Simulation summary

| Formula | Symmetry | Case | Method | Remark | Engineering shear strain at peak shear stress [%] |
|---|---|---|---|---|---|
| CoSi2 | Fm-3m | fluorite, sheared on the (111) plane in the [11-2] direction, all other stresses relaxed to zero | DFT (PBEsol) | not checked against measurements; in r2SCAN an instability sets in before the peak | 31.5 |